Calculated properties

r2SCAN+rVV10 predicts that In5Bi2 [No. 12] has a density of 8.36 g/cm³, an energy above competing phases of 63 meV/atom, a cohesive energy of 2.58 eV/atom and a states at Fermi level of 0.49 per eV per atom.
r²SCAN predicts that Th2Au2In [No. 127] has a shear modulus of 30 GPa and a Young's modulus of 83 GPa.
the study of a defect (r2SCAN, against HSE06's band edges, with one trapped carrier's self-interaction removed) gives germanium-site silicon in ilmenite-type MgGeO3 a defect's formation energy in mid-gap, under the growth that favours it of 0.70 eV.
r2SCAN+rVV10 gives BaLaHOF2 [P4mm] a volume of 17.6 Å³ per atom.
r²SCAN predicts that PtAl7F24 [C2/m] has a volume of 11.8 Å³ per atom.
RPBE predicts that the Mo2NiB2 (211) surface [No. 71] has an adsorption energy of whole N2 in RPBE of -0.46 eV.
HSE gives CsRbSrSnO4 [No. 82] an energy of formation of -1.85 eV per atom.
r²SCAN gives ScHf5S8 [No. 8] a net moment of 0.00 μB per atom.